Calculated properties

HfTeSe4 [C2/m], sheet, 3 layers | rVV10 | conduction band minimum below the vacuum level 4.9 eV
CsCu2Cl2I [P21/m], (100) surface, 7.1 Å film | GAM | conduction band minimum below the vacuum level 2.2 eV
MgCaSbI [#166], nanosheet, N = 2 layers | rVV10 | conduction band minimum below the vacuum level 3.8 eV
RbKCaH4 [I4mm], (100) surface, 11.0 Å film | r²SCAN | conduction band minimum below the vacuum level 0.6 eV
AlGaSSe2 [#9], (010)-oriented surface, 17.2 Å thick film | r²SCAN | conduction band minimum below the vacuum level 3.7 eV
LaPTe, slab model of the (010) surface, slab thickness of about 8 Å, indexed in the ordered cell, Te atoms nearest the surface replaced with Se | GGA-PBEsol | conduction band minimum below the vacuum level 3.9 eV
orthorhombic SnZnN2 [#33], (010)-oriented surface, 10.1 Å thick film | r²SCAN | conduction band minimum below the vacuum level 4.9 eV
MoZnF6 [#12], nanosheet, N = 2 layers | HSE | conduction band minimum below the vacuum level 5.5 eV
CuBaSeF [#129], (100)-oriented surface, 8.3 Å thick film | r²SCAN | conduction band minimum below the vacuum level 1.6 eV
MoAl2O6 [#136], (001)-oriented surface, 12.9 Å thick film | WC | conduction band minimum below the vacuum level 3.9 eV
CaMnOS [Cmc21], (100) surface, 5.6 Å film | HISS (remark: not the ground state) | conduction band minimum below the vacuum level 2.2 eV
ZrS2I2, substitutional As impurity at the S site (site 2 of 2) in a sheet, sublattice concentration 1/12 | GGA-PBEsol | conduction band minimum below the vacuum level 5.1 eV
ilmenite-type SnZnO3, (11-20)-oriented surface, 5.3 Å thick film | DFT-LDA | conduction band minimum below the vacuum level 5.8 eV
In2ScYN4 [#119], (100)-oriented surface, 4.7 Å thick film | N12-SX | conduction band minimum below the vacuum level 2.3 eV
BiInO4 [#65], (010)-oriented surface, 10.6 Å thick film | WC | conduction band minimum below the vacuum level 7.2 eV
Ca2NBr [#166], (11-20)-oriented surface, 5.5 Å thick film | HSE06@PBE | conduction band minimum below the vacuum level 2.1 eV
Ba2CdAsBi [#36], (100)-oriented surface, 7.1 Å thick film | GGA-PBEsol | conduction band minimum below the vacuum level 3.3 eV
SnHgS [#11], (010)-oriented surface, 9.9 Å thick film | rMS-RPBEl | conduction band minimum below the vacuum level 3.9 eV
CsO4Br [#141], (001)-oriented surface, 14.8 Å thick film | BLYP | conduction band minimum below the vacuum level 3.4 eV
CsCNSe [#62], (100)-oriented surface, 12.1 Å thick film | HSE | conduction band minimum below the vacuum level 1.3 eV
Ca2SrTe3 [#71], (010)-oriented surface, 9.6 Å thick film | optB88-vdW | conduction band minimum below the vacuum level 2.9 eV
Ti2HfMg3N6 [#12], (010)-oriented surface, 13.8 Å thick film | r²SCAN | conduction band minimum below the vacuum level 3.6 eV
Cd3LiRbO4 [#8], (010)-oriented surface, 3.7 Å thick film | GAM | conduction band minimum below the vacuum level 2.1 eV
HgCd2S2Se [#36], (100)-oriented surface, 6.3 Å thick film | GGA-PBEsol | conduction band minimum below the vacuum level 4.3 eV